DFT results

formula	symmetry	system	method	remark	result
tetragonal ZrCuGaGe	P4/nmm	-	SOGGA	-	density of states within about 0.4 eV of the Fermi level 0.460 states/eV per atom
tetragonal MnFePd3Ni3	P4mm	Ag_{Mn}, 1-in-4 replacement	rMS-RPBEl	-	density of states within about 0.4 eV of the Fermi level 0.625 states/eV per atom; spin polarisation near the Fermi level -40.01 %; net spin moment of the cell 35.91 μB; largest spin moment on one atom 3.901 μB
orthorhombic InTeS	Cmcm	-	PBEsol	-	density of states within about 0.4 eV of the Fermi level 0.215 states/eV per atom
trigonal Pt2Ni2Cu2Al9	P-3m1	Ga_{Al} (next to 6 Ni), 1-in-27 replacement	optB88-vdW	-	density of states within about 0.4 eV of the Fermi level 0.213 states/eV per atom
hexagonal Sr2NiCuAs2	P-6m2	V_{As} (q = 0) (next to 3 Ni), simulation box of 24 atoms	LDA	doubtful	density of states within about 0.4 eV of the Fermi level 0.474 states/eV per atom
trigonal Ti4CuAl3	P3m1	-	PBEsol	-	density of states within about 0.4 eV of the Fermi level 0.883 states/eV per atom
NiCu2Zn3	P-3m1	neutral Cu-on-Zn antisite (next to 7 Cu and 1 Ni), 36-atom cell	HSE06	-	density of states within about 0.4 eV of the Fermi level 0.271 states/eV per atom
monoclinic Ca2MnTaO6	P21/m	-	PBEsol	-	density of states within about 0.4 eV of the Fermi level 0.142 states/eV per atom; spin polarisation near the Fermi level 92.52 %; largest spin moment on one atom 3.369 μB
monoclinic ordered Sn0.5Ge0.4Si0.1	C2	Pb_{Sn} (site 4 of 5), 1-in-15 replacement	r2SCAN	-	density of states within about 0.4 eV of the Fermi level 0.078 states/eV per atom
orthorhombic Nb12InSb3	Pmmm	In_{Nb} (q = 0) (site 5 of 5), simulation box of 32 atoms	PBEsol	doubtful: the average over energy may be far from the value at the Fermi level itself, and can even change the other way	density of states within about 0.4 eV of the Fermi level 0.760 states/eV per atom
cubic CoNiZn2	Fm-3m	Li_{Ni}, 1-in-8 replacement	r2SCAN	-	density of states within about 0.4 eV of the Fermi level 0.652 states/eV per atom
monoclinic ordered HfSe1.25Te0.75	Pm	-	rVV10	-	density of states within about 0.4 eV of the Fermi level 0.179 states/eV per atom
Au3Cu	Pm-3m	Al substituting for Au, 1 in 24	PBEsol	-	density of states within about 0.4 eV of the Fermi level 0.310 states/eV per atom
Cu2In	Fd-3m	neutral Cu vacancy, 24-atom cell	r2SCAN	doubtful	density of states within about 0.4 eV of the Fermi level 0.339 states/eV per atom
triclinic Mn3Fe6Co4Ni2	P-1	-	PBEsol	doubtful	density of states within about 0.4 eV of the Fermi level 1.348 states/eV per atom; spin polarisation near the Fermi level -18.01 %; largest spin moment on one atom 1.519 μB; energy of mixing from MnFe2Co2 and MnFe2Ni2 in the R-3m structure -1.141 meV/atom
Ti2AlC MAX phase	P63/mmc	Co_{Ti}, 1-in-16 replacement	r2SCAN	-	density of states within about 0.4 eV of the Fermi level 0.477 states/eV per atom